First-principles data

Task: estimate the PBEsol on HSE06 geometries result for Sc on Ga's site next to Zn on Ga's site in wurtzite GaN (space group P63mc) (charge 0, spin 1/2, about Cs symmetry, nucleus: Ga with 4 N at 1.94 to 1.95 Å, 4.43 Å from the atom with the most spin, mean of 2 alike) (remark: the isotropic part lacks core polarization).
Answer: A_iso(⁶⁹Ga) -9.35 MHz and ⁶⁹Ga anisotropic hyperfine parameter b (A∥ = a + 2b) 0.68 MHz